Calculated properties

Task: estimate the a collision-limit estimate on r2SCAN-D4//PBE0-D3(BJ) result for the gas-phase reaction [InH2(NEt2)]2 → 2 InH2(NEt2) (remark: not checked against measurements).
Answer: upper-bound log10 k(p→∞) at 200 °C, with k in s⁻¹ -0.7, upper-bound log10 k(p→∞) at 300 °C, with k in s⁻¹ 3.1 and upper-bound log10 k(p→∞) at 400 °C, with k in s⁻¹ 5.7

Task: estimate the r2SCAN+rVV10 result for the reaction [CH3O3S]* + MoCl5 → Cl* + [CH3O3S]MoCl4 at a full inhibitor layer of methanesulfonic acid (bound by MeSO3H + OH* → CH3SO3* + H2O; 3.6 per nm²), less one molecule per cell, on a-Al2O3 (7.2 OH/nm²) (1.11 nm² cell) (remark: not checked against measurements; one patch of a glass that a learned potential made; the slab has a lower form).
Answer: reaction energy between isolated reactants and isolated products 0.59 eV

Q: What does RPBE on rescaled rev-vdW-DF2 geometries give for a single B_Si defect 4.2 Å beneath the Si-terminated TaSi2(10-12) surface (remark: the same calculation in rev-vdW-DF2 missed its lab check on pure metals)?
A: The substitutional incorporation energy (B source: gaseous BH3 minus 3/2 H2, Si sink: crystalline Si) is 0.67 eV.

Task: estimate the DFT-r2SCAN result for titanium-doped HfO2, monoclinic P21/c polymorph, 18.8% cation-site doping (stress-free, one quasi-random Hf26Ti6O64 cell) (remark: not checked against measurements).
Answer: ΔE relative to the polar Pca2_1 phase -74.4 meV per formula unit

Q: What does r2SCAN on HSE06 geometries give for the F_i-P_N complex in α-gallium mononitride (charge 0, spin 1/2, about Cs symmetry, nucleus: P with 1 F at 2.07 Å and 4 Ga at 2.25 to 2.35 Å, part of the defect and with the most spin) (remark: this charge is never the stable one; the isotropic part lacks core polarization)?
A: The isotropic component of the phosphorus-31 hyperfine tensor is 254 MHz and the b(³¹P) (A∥ = a + 2b) is 160 MHz.

Task: estimate the DFT-r2SCAN result for wurtzite Al0.75Sc0.25N with Ca on 8.33% of the cation sites and Zr on 8.33% of the cation sites (stress-free, one quasi-random Al28Sc12Zr4Ca4N48 cell).
Answer: stiffened longitudinal acoustic velocity along c 8.26 km s⁻¹

Task: estimate the rev-vdW-DF2 result for NH3* → NH2* + H* on Rh(111) precovered with 6.0 NH/nm² (1.01 nm² cell).
Answer: stretched N-H bond length in the TS geometry (bond breaking) 1.74 Å, rigid-slab imaginary frequency at the first-order saddle point, given as a positive number 460 cm⁻¹, Q_ads^TS (Bader, net) -0.22 e and ZPE difference between transition state and initial state -0.23 eV

Task: estimate the r2SCAN+rVV10//rev-vdW-DF2 result for the reaction Cu(P(CH3)3)(acac)* → Cu(acac)* + P(CH3)3* on Al-terminated θ-CuAl2(001) (acac: acetylacetonate) (remark: the same calculation in rev-vdW-DF2 missed its lab check; a bond is so stretched that an adsorbate may be little more than its pieces; the barrier may be far too high, as the path may not begin at the reactant's lowest pose).
Answer: forward barrier Ea,fwd, referenced to the adsorbed reactant 0.85 eV

Q: What does DFT-HSE06 give for Va_In in indium gallium zinc oxide (P2/m, no. 10) (Ga and Zn ordered in rows, charge -2, spin 1/2, on the In site with 6 O at a mean 2.19 Å, about Cs symmetry, nucleus: Ga with 5 O at 1.87 to 2.19 Å, 3.7 Å from the atom with the most spin, mean of 2 alike) (remark: the isotropic part lacks core polarization)?
A: The ⁶⁹Ga A-tensor eigenvalue of least magnitude is -2.09 MHz, the middle principal value of A(⁶⁹Ga) by magnitude is -3.16 MHz and the ⁶⁹Ga A-tensor eigenvalue of largest magnitude is -3.26 MHz.

Task: estimate the r2SCAN ΔSCF on r2SCAN+rVV10 geometries result for an F atom (in HF, which has no bond to the surface; bonded to H) of reacted XeF2 (split into Xe (with no bond to the surface), F (on Ru) and HF (with H from the slab, with no bond to the surface)) on Ru(0001) surface with a monolayer of hydrogen adsorbed at fcc hollow sites (coverage 0.99 per nm²) (remark: its lab check passed, but had no case like this; other products may be lower).
Answer: F 1s binding energy (referenced to the Fermi level, calibrated to one measured line) 685.75 eV

Q: What does PBEsol on HSE06 geometries give for interstitial Zr in diamond cubic Si (Fd-3m) (charge 0, spin 1, about C3v symmetry) (remark: the ground state is unsure; not fully relaxed)?
A: The sum of Si atomic spin populations is 1.64 electrons and the sum of Zr atomic spin populations is 0.36 electrons.

Q: What does DFT-r2SCAN give for an As dangling bond (backed by one As, one Ga and one In) with O in place of the As near the interface of Al2O3 on As-terminated In0.5Ga0.5As(001) (0.9 Å into the In0.5Ga0.5As from interface 1, the upper As-terminated (001) face of In0.5Ga0.5As against Al2O3) (remark: one site in one model; includes a wider rearrangement of the stack; not checked against measurements)?
A: The passivation reaction energy (negative if exothermic) exchanging atoms with O2 molecules and grey As (Fermi level at mid-gap of In0.5Ga0.5As) is -1.67 eV.